| Formula | Symmetry | System | Method | Remark | Result | experiment |
|---|---|---|---|---|---|---|
| ZrTiSi4 | F222 | (110) surface, 4.3 Å thin film | DFT (PBE) | - | surface energy 1.7 J/m² | - |
| W2MoS6 | Cm | sheet, 2 layers | PBE+D3(BJ) | - | cleavage energy 0.6 J/m² | - |
| ZrTiC2 | R-3m | (11-20) surface, 9.6 Å thin film | PET-OMAD-S (machine-learned potential) | - | surface energy 3.4 J/m² | - |
| CsCl-type MgRh | Pm-3m | (110) surface, 13.1 Å film | DFT (PBE) | - | work function 4.3 eV | - |
| TlInP2 | R3m | (11-20) surface, 10.7 Å film | DFT (PBE) | - | ionization potential 5.1 eV | - |
| θ-aluminium oxide | C2/m | (100) surface, 5.8 Å thin film | DFT (PBE) | - | electron affinity 2.8 eV | Al2O3 (amorphous): electron affinity = 3 eV |
| SrHfZnCd3Sb4 | Pm | - | MACE-MPA-0 (machine-learned potential) | - | transverse speed of sound in a polycrystal 1.402 km/s; elastic Debye temperature 156.9 K | - |
| SiGe5N8 | I-4 | - | PET-OMat-S+D3(BJ) (machine-learned potential) | - | volume 11 Å³ per atom | - |
| In2Ga5P7 | Imm2 | - | DFT (PBEsol) | - | formation energy -0.3 eV per atom | - |
| yttrium orthoniobate | P2/c | (001) surface, 7.9 Å thin film | DFT (PBEsol) | - | electron affinity 3.6 eV | - |
| SrCa3Hg2Sn2 | P-4m2 | - | DFT (PBE) | - | transverse speed of sound in a polycrystal 2.110 km/s; elastic Debye temperature 224.0 K | - |
| CsNbWO6 | Imma | neutral vacancy on the Cs sublattice (VCs), 36-atom simulation cell, with respect to the elemental phases | vdW-DF-cx | doubtful: it includes the strain energy of another functional's geometry | formation energy 6.4 eV | - |
| TiTaCo6 | P4/mmm | - | DFT (PBEsol) | - | volume 11 Å³ per atom | - |
| TaMoSe4 | Cm | - | DFT-LDA | - | density of states within about 0.2 eV of the Fermi level 0.537 states/eV per atom | - |
| W6C5 | C2/m | - | DFT (PBE) | - | volume 11 Å³ per atom | - |
| perovskite yttrium orthochromite | - | (100) surface, 11.0 Å thin film | PBE+U | not the ground state; doubtful: it includes the strain energy of another functional's geometry | surface energy 1.6 J/m² | - |